gaseous Rh(NH2)2Cl was studied in PW6B95-D3(BJ)//ωB97X-D3(BJ), where its triplet energy relative to the singlet state equals 39.9 kJ/mol. Within r2SCAN-D4//ωB97X-D3(BJ), gaseous PtO(acac)2 (acac: acetylacetonate) is found to have a triplet energy relative to the singlet state of 3.7 kJ/mol.